Y2TaPdS6 (space group R-3m) by r2SCAN+rVV10 -> formation energy -1.38 eV per atom